compound	space group	system	theory	remark	result
monoclinic HfO2 with a (-113) twin boundary	-	-	DFT-PBEsol	not checked against measurements; may depend on the cell's size	σ_GB (grain boundary energy) 1.282 J m-2
GaN with SiO2 films on its polar faces	-	Ga atom (bonded to 4 N at 1.94 to 1.97 Å; 3.4 Å from the defect's centre; 3.9 Å into the GaN from the interface at the N face (000-1) of GaN) at interstitial H (charge +1; 5.2 Å into the GaN from the interface at the N face (000-1) of GaN) in a stack	r²SCAN ΔSCF on HSE06 geometries	atoms' shifts narrowly missed their lab check; one small model of the interface	Ga 2p BE shift (reference: mean line position inside defect-free GaN) 0.42 eV
breaking of the Ge-Si bond in a cluster model of SiGe, Ge(SiH3)2F-SiH3, on reaction with HF in the aqueous phase	-	3 further explicit waters, etchant at 1 mol/L, associative path	ωB97M-V/SMD//B3LYP-D4	this method missed its lab check; ωB97M-V's barriers for Ge and SiGe are far above those from measured etch rates	Gibbs energy of activation at 25 °C taken as the largest increase from the reactants or any preceding minimum 155.6 kJ/mol; log10 of the Eyring rate constant per bond (s⁻¹) at 25 °C and 1 M etchant -14.5; log_10 of the second-order transition-state theory rate constant per bond in M⁻¹ s⁻¹ (25 °C, dilute limit) -14.5
non-crystalline InGaZnO4	-	O atom (bonded to 1 In, 1 Ga and 1 Zn; 2.63 Å from the defect) at interstitial H (charge -1; as a hydroxyl; nearest metals In at 2.6 Å, Zn at 2.6 Å, Ga at 2.7 Å, In at 2.7 Å and In at 2.7 Å)	DFT-r2SCAN	not checked against measurements; a learned potential made the glass; metals trap two of the electrons, and in HSE06 such forms are almost never as stable as charge +1; without the cell's charged background, about 0.2 eV higher per unit of positive charge; with the core hole its sign may differ	initial-state O 1s core-level shift (CLS) from the mean O binding energy in the defect-free film -0.27 eV; initial-state contribution to the O 1s binding energy shift, referenced to the same atom with no defect present -0.23 eV
Si_i (within the layer) in free-standing single-layer MoSi2N4	-	-	DFT-HSE06	-	q at E_F = E_VBM + E_g/2 0.00 e; highest thermodynamically stable charge state 1 e; minimum stable defect charge q_min 0.00 e
the reaction Mo(CO)2* → Mo(CO)* + CO* on Mo(110) precovered with 10.7 N per nm²	-	1.12 nm² cell	rev-vdW-DF2	this method puts whole depositions too far uphill; the surface itself rearranges; the layer has a lower arrangement that the search missed	ΔE of reaction with adsorbates at infinite separation -0.49 eV
Y-doped wurtzite AlN with Y on 8.33% of cation sites	-	(0001) film at -1% biaxial strain, one quasi-random Al44Y4N48 cell, single domain	r²SCAN+rVV10	this method missed its lab check	effective d33 of a film clamped by its substrate, along the film normal 4.32 pm/V
Ca6Cu2Sn7	C2/m	r2SCAN structure, axes b < c < a	PBEsol + Boltzmann transport with a constant relaxation time	the same calculation in r2SCAN missed its lab check on Hall coefficients for a constant mean free path; so anisotropic that a polycrystal's value can lie far from the mean	direction-averaged ordinary low-field Hall coefficient R_H at 295 K (negative for electrons) 3.97 ×10⁻¹⁰ m³/C
the aqueous cleavage of the Si-N bond of Si(NH2)3-NHSiH3 (a cluster model of silicon nitride) by HCl	-	3 further explicit waters, etchant at 1 mol/L, its parts already together, an alternative to the lowest path found, direct path with no adduct	ωB97M-V/C-PCM//B3LYP-D4	this method missed its lab check; ωB97M-V's Si-N barriers are far below those from measured etch rates	Gibbs energy of activation at 25 °C taken as the largest increase from the reactants or any preceding minimum 146.1 kJ/mol
isolated Na atom dissolved in low-density a-SiO2	-	charge +1, mean over cells' lowest sites	DFT-r2SCAN	the glass is a bond-switching model	Q_B(Na) 0.93 e; N↑ − N↓ 0 Bohr magnetons
amorphous In-Ga-Zn oxide (In:Ga:Zn = 2:1:1)	-	O atom (bonded to 3 In; 3.51 Å from the defect) at an O vacancy holding two H (charge +2; as one H on metal and a hydroxyl; the missing O was bonded to 3 In; nearest metals In at 1.9 Å, In at 2.1 Å, In at 2.3 Å, In at 3.1 Å and Ga at 3.3 Å)	LAK on r²SCAN geometries	such values missed their lab check; a learned potential made the glass	¹⁷O quadrupole coupling C_Q (eQV_zz/h) 2.69 MHz
O in place of one Sc atom 2.6 Å below the Sc-terminated ScSi(010) surface	-	axes c < a < b, O relaxes off the site	rev-vdW-DF2	-	height of the oxygen atom over the uppermost atoms of the pristine surface -3.30 Å; O off-centering distance 2.15 Å; distance between O and the closest Si atom 1.84 Å; distance between O and the closest Sc atom 2.09 Å; Bader effective charge of O -1.46 e; largest host-lattice atomic displacement u_max 0.31 Å
dissociative ionization of gaseous Nb(SH)4 by electron impact to give Nb(SH)3 + SH⁺ + 2 e⁻	-	-	ωB97M-V//ωB97X-D3(BJ)	not checked against measurements	thermochemical threshold E_th(0 K) 13.78 eV
α-cristobalite SiO2(101) at a single-silanol coverage of 4.9 groups/nm²	-	etch step (*O)3Si(CH3) + HF(g) → (*O)3SiF + CH4(g) (HF replacing CH3), 1.63 nm² cell	transition-state theory on RPBE//r²SCAN+rVV10	r2SCAN+rVV10 missed its lab check on barriers	base-10 logarithm of the reaction rate in s⁻¹ per unoccupied site, starting from the gaseous reactant at 1 Torr and 25 °C -29.0; base-10 logarithm of the reaction rate in s⁻¹ per unoccupied site, starting from the gaseous reactant at 1 Torr and 250 °C -15.6; base-10 logarithm of the reaction rate in s⁻¹ per unoccupied site, starting from the gaseous reactant at 1 Torr and 600 °C -8.4; log10(k/s⁻¹) for barrier crossing from the adsorbed state at 25 °C -22.9; log10(k/s⁻¹) for barrier crossing from the adsorbed state at 250 °C -7.7
initially bare Ge(100), with buckled dimers (p(2×2)), after adsorbing 4.7 H per nm²	-	removal of one surface atom as GeH2(g), 1.28 nm² cell	RPBE//r²SCAN+rVV10	not checked against measurements; an upper bound	lowest removal energy found among the sites, with any ligands supplied by the surface 3.64 eV
beta-silicon nitride	-	Ti-H pair (Ti_Si–H_i), charge 0, Cs symmetry, local vibrational mode: the highest of 3, mainly a stretch of N-H	DFT-r2SCAN	-	deuterium isotopic shift Δν in the harmonic approximation (D substituted for the defect H) -894.7 cm⁻¹; harmonic frequency ratio r = ω(H)/ω(D) for deuterium substitution of the defect's hydrogen 1.371; isotopic shift in harmonic frequency on replacing ¹⁴N with ¹⁵N at a site 1.03 Å from the defect's H -6.8 cm⁻¹
CH2 adsorbed on Si(100)-(2×1), with one H on each dimer atom	-	coverage 0.85 per nm², intact	r²SCAN+rVV10	at best metastable, as a reacted form is lower in r2SCAN+rVV10; a bond of the surface opens	surface preparation energy (distortion to the adsorption geometry) 3.06 eV; adsorbate strain energy (distortion/interaction analysis) 0.32 eV; interaction energy (E_int) of the distorted fragments, adsorbate and surface -4.91 eV; non-local dispersion part of the adsorption energy -0.12 eV; adsorption-induced change in zero-point energy 0.22 eV; highest normal-mode wavenumber of the adsorbate in the harmonic approximation 3078 cm⁻¹
the gas-phase dissociative electron attachment e⁻ + AlEtCl → AlCl + C2H5⁻	-	-	CCSD(T)//ωB97X-D3(BJ)	not checked against measurements	thermochemical threshold E_th(0 K) 1.43 eV
gas-phase dissociation BEt2 → BEt + C2H5	-	-	PBE0-D3(BJ)//ωB97X-D3(BJ)	not checked against measurements	dissociation energy at 0 K 3.31 eV
gaseous NbF5	-	10 Pa in 100 Pa of N2	PBE0-D3(BJ)	not checked against measurements	log10 of the monomeric fraction of all formula units in equilibrium at 100 °C 0.0; log10 of the monomeric fraction of all formula units in equilibrium at 200 °C 0.0; log10 of the monomeric fraction of all formula units in equilibrium at 300 °C 0.0; log10 of the monomeric fraction of all formula units in equilibrium at 400 °C 0.0
gas-phase abstraction Ru(chd)(CO)3 + CH3 → Ru(cyclo[CH2CHCHCHCHCH])(CO)3 + CH4	-	chd: 1,3-cyclohexadiene	ωB97X-D3(BJ)	-	ΔS_r(T = 298 K, P = 1 bar) 12.5 J/(mol K); zero-point energy correction to the reaction enthalpy 2.5 kJ/mol
rutile tin dioxide	P42/mnm, No. 136	N-vacancy pair (N_O–v_O), charge +2, spin 1/2, about C2v symmetry, nucleus: O with 3 Sn at 2.06 to 2.08 Å, 2.99 Å from the atom with the most spin, mean of 4 alike	r²SCAN on HSE06 geometries	-	¹⁷O quadrupole coupling constant 6.05 MHz; net spin within the atom's Voronoi cell 0.006 electrons
Pca2₁ Hf0.5Zr0.5O2 with 3.12% Ca on cation sites, compensated by vacancies on 1.56% of O sites	-	(001) film at +3% biaxial strain, one quasi-random Zr16Hf15CaO63 cell	r²SCAN+rVV10	not checked against measurements	mean static relative permittivity at constant strain 27.3; out-of-plane static dielectric constant at fixed strain 28.7; ⟨ε_∞⟩ 4.81; ε_aa(0) at fixed strain, a being the long axis 21.5; static dielectric tensor component ε_22 at constant strain 31.6; ε_c at fixed strain (static, polar axis) 28.7
electron-attachment-induced fragmentation of vapor-phase AsCl3 into AsCl2⁻ and neutral Cl	-	-	PBE0-D3(BJ)//ωB97X-D3(BJ)	not checked against measurements; a ground state's spin is unsure	thermochemical threshold E_th(0 K) 1.50 eV